At the HSE06+D3(BJ) level, a (001) slab of rock-salt CsI (15.6 Å thick layer) shows a calculated E_gap of 4.8 eV. Experiment gives bulk CsI (B2 (CsCl-type), Pm-3m) a band gap of 6.3 eV. At the PBE0 level, SiGe3 in P-4m2 shows a calculated E_gap of 1.4 eV.